formula, space group, method, width of the hyperbolic region [eV], mean imaginary dielectric constant ε₂ due to interband transitions at wavelengths of 800 to 2500 nm
Sr6In5Al, Cmmm, r2SCAN, 0.00, 15
CrRuTa6, No. 139, r2SCAN, 0.00, 37
Bi2Pd7Te2, No. 12, r2SCAN, 0.00, 39
Ni2Al, C2/m, r2SCAN, 0.00, 37
Ca2Ga3Ir2, No. 12, r2SCAN, 0.00, 32
Au2PtZn4, No. 65, r2SCAN, 0.00, 44
NbW2, Fmmm, r2SCAN, 0.00, 39
S6SbTi2, No. 12, r2SCAN+rVV10, 0.10, 9.0
Pd5PtAs, P4/mmm, r2SCAN, 0.00, 45
Ni8Sn2Ge, Immm, r2SCAN, 0.00, 36
Pd, No. 166, r2SCAN, 0.00, 47
Mg14SnZr, No. 38, r2SCAN, 0.00, 69
Sr2Ag3ZnIn4, P-4m2, r2SCAN, 0.00, 31
Au4In6Sr, No. 121, r2SCAN, 0.00, 54
NbPd6Au, P4/mmm, r2SCAN, 0.00, 30
Nb5W2Mo5, C2/m, r2SCAN, 0.00, 39
Pt2IrSe6, C2/m, r2SCAN+rVV10, 0.00, 13
BiCaGe, No. 63, r2SCAN+rVV10, 0.00, 43
Au2BaBiSn, No. 119, r2SCAN+rVV10, 0.00, 39
Ca3Ni2, No. 148, r2SCAN, 0.00, 34
AgCu6Ga6, No. 71, r2SCAN, 0.00, 75
GaIrPdSnSr, No. 129, r2SCAN, 0.00, 32
La2Ni4PdSi3, No. 115, r2SCAN, 0.00, 30
AuSn, No. 63, r2SCAN, 0.00, 40